Calculated properties

AgMg2GaTe4 (I-42m), H in an interstitial position (H_{i}) by the study of a defect (r2SCAN+rVV10, against HSE06's band edges) => ΔHf of the defect at EF = E_VBM + Eg/2 in its most favorable growth limit 1.87 eV
ordered Mg0.75Zn0.25Te (P-43m), Cu replacing Mg (CuMg) by the study of a defect (r2SCAN+rVV10, against HSE06's band edges) => ΔHf of the defect at EF = E_VBM + Eg/2 in its most favorable growth limit 0.32 eV
NaNbSe2 (P6_3/mmc), H in an interstitial position (H_{i}) by the study of a defect (r2SCAN+rVV10, against HSE06's band edges) => ΔHf of the defect at EF = E_VBM + Eg/2 in its most favorable growth limit 1.22 eV
ordered ZnTe0.8Se0.2 (P3m1), Si replacing Te (SiTe) by the study of a defect (r2SCAN+rVV10, against HSE06's band edges) => ΔHf of the defect at EF = E_VBM + Eg/2 in its most favorable growth limit 2.00 eV
Ga7BN8 (Cm), Tl replacing Ga (TlGa) by the study of a defect (r2SCAN, against HSE06's band edges) => ΔHf of the defect at EF = E_VBM + Eg/2 in its most favorable growth limit 3.53 eV
LaP7 (P2_1/c), In replacing P (InP) by the study of a defect (r2SCAN, against HSE06's band edges) => ΔHf of the defect at EF = E_VBM + Eg/2 in its most favorable growth limit 1.65 eV
ordered Mg0.25Cd0.75Te (P-43m), Fe in an interstitial position (Fe_{i}) by the study of a defect (r2SCAN+rVV10, against HSE06's band edges) => ΔHf of the defect at EF = E_VBM + Eg/2 in its most favorable growth limit 2.10 eV, formation energy of the interstitial with the Fermi level at midgap, referenced to the pure element 2.10 eV
CdGaON (Pca2_1), vanadium replacing Ga by the study of a defect (r2SCAN, against HSE06's band edges) => ΔHf of the defect at EF = E_VBM + Eg/2 in its most favorable growth limit -1.30 eV
kyanite (Al2SiO5) (P-1), N in an interstitial position (N_{i}) by the study of a defect (r2SCAN, against HSE06's band edges) => ΔHf of the defect at EF = E_VBM + Eg/2 in its most favorable growth limit 6.72 eV, formation energy of the interstitial with the Fermi level at midgap, referenced to the pure element 5.69 eV
X2-scandium monosilicate (C2/c), Co in an interstitial position (Co_{i}) by the study of a defect (r2SCAN, against HSE06's band edges) => ΔHf of the defect at EF = E_VBM + Eg/2 in its most favorable growth limit 2.26 eV, formation energy of the interstitial with the Fermi level at midgap, referenced to the pure element 2.26 eV
Mg2CdSeS2 (Cmc21), interstitial O by the study of a defect (r2SCAN+rVV10, against HSE06's band edges) => ΔHf of the defect at EF = E_VBM + Eg/2 in its most favorable growth limit 1.87 eV, formation energy of the interstitial with the Fermi level at midgap, referenced to the pure element -0.90 eV
hafnium carbodiimide (Pbcn), Ga replacing Hf (GaHf) by the study of a defect (r2SCAN, against HSE06's band edges, with one trapped carrier's self-interaction removed) => ΔHf of the defect at EF = E_VBM + Eg/2 in its most favorable growth limit 2.07 eV
bixbyite diindium trioxide, Fe replacing In (FeIn) by the study of a defect (r2SCAN, against HSE06's band edges) => ΔHf of the defect at EF = E_VBM + Eg/2 in its most favorable growth limit 0.60 eV
trigermanium tetranitride (P31c), Mn replacing Ge (MnGe) by the study of a defect (r2SCAN, against HSE06's band edges) => ΔHf of the defect at EF = E_VBM + Eg/2 in its most favorable growth limit 1.80 eV
ordered Mg0.2Zn0.8Te (P3m1), Bi replacing Te (BiTe) by the study of a defect (r2SCAN+rVV10, against HSE06's band edges, with one trapped carrier's self-interaction removed) => ΔHf of the defect at EF = E_VBM + Eg/2 in its most favorable growth limit 0.66 eV
Cu2HgGeSe2S2 (C2), N in an interstitial position (N_{i}) by the study of a defect (r2SCAN, against HSE06's band edges) => ΔHf of the defect at EF = E_VBM + Eg/2 in its most favorable growth limit 3.69 eV, formation energy of the interstitial with the Fermi level at midgap, referenced to the pure element 2.66 eV
Cu2CdSnSeS3 (Cm), interstitial N by the study of a defect (r2SCAN, against HSE06's band edges) => ΔHf of the defect at EF = E_VBM + Eg/2 in its most favorable growth limit 3.83 eV, formation energy of the interstitial with the Fermi level at midgap, referenced to the pure element 2.80 eV
ordered Mg0.75Cd0.25Se (P-43m), Cu replacing Mg (CuMg) by the study of a defect (r2SCAN+rVV10, against HSE06's band edges) => ΔHf of the defect at EF = E_VBM + Eg/2 in its most favorable growth limit 0.73 eV
ordered Ba0.875Sr0.125TiO3 (I4mm), Mn replacing Ti (MnTi) by the study of a defect (r2SCAN, against HSE06's band edges) => ΔHf of the defect at EF = E_VBM + Eg/2 in its most favorable growth limit 0.42 eV
wurtzite CdS (P63mc), interstitial Cu by the study of a defect (r2SCAN+rVV10, against HSE06's band edges) => ΔHf of the defect at EF = E_VBM + Eg/2 in its most favorable growth limit 0.67 eV, formation energy of the interstitial with the Fermi level at midgap, referenced to the pure element 0.67 eV
ordered ZnTe0.75Se0.25 (P-43m), Cu in an interstitial position (Cu_{i}) by the study of a defect (r2SCAN+rVV10, against HSE06's band edges) => ΔHf of the defect at EF = E_VBM + Eg/2 in its most favorable growth limit 1.38 eV, formation energy of the interstitial with the Fermi level at midgap, referenced to the pure element 1.38 eV
Cu2ZnIn2S5 (Cm), P replacing S (PS) by the study of a defect (r2SCAN, against HSE06's band edges) => ΔHf of the defect at EF = E_VBM + Eg/2 in its most favorable growth limit 0.76 eV
Zr3O3N2 (Cmcm), Sc replacing Zr (ScZr) by the study of a defect (r2SCAN, against HSE06's band edges) => ΔHf of the defect at EF = E_VBM + Eg/2 in its most favorable growth limit 1.25 eV
alumotantite (aluminum orthotantalate), Ni in an interstitial position (Ni_{i}) by the study of a defect (r2SCAN, against HSE06's band edges) => ΔHf of the defect at EF = E_VBM + Eg/2 in its most favorable growth limit 0.76 eV, formation energy of the interstitial with the Fermi level at midgap, referenced to the pure element 0.76 eV